Computed values

## orthorhombic HgAsP (space group Pna2_1, orthorhombic), temperature: 600, bands: hse06, carriers: holes, doping: 19
strained cells' levels (r²SCAN, without spin-orbit coupling) results
holes' deformation potential: 2.2 eV

## trigonal palladium dioxide (PdO2) (space group P-3m1, trigonal), temperature: 300, bands: hse06, carriers: holes, doping: 20
strained cells' levels (r²SCAN, without spin-orbit coupling) results
holes' deformation potential: 1.3 eV

## Sc5Pt2Au3PbSn2Bi2 (space group Imm2), temperature: 300, bands: hse06, carriers: holes, doping: 19
strained cells' levels (r²SCAN, without spin-orbit coupling) results
holes' deformation potential: 2.1 eV

## kesterite ZnCu2SiTe4, temperature: 600, bands: hse06, carriers: holes, doping: 19
strained cells' levels (r²SCAN, without spin-orbit coupling) results
holes' deformation potential: 2.2 eV